Computed values

According to HSE06, Rb3LiCd2F9 (space group P-3m1) has a calculated band gap of 0.00 eV.
According to r²SCAN+U, BiSnMoO6 (space group P4_2nm) has a sizes of spin moments (with spin-orbit coupling, Mo) of 0.54 μB and a net spin moment (with spin-orbit coupling) of 0.99 μB per formula unit.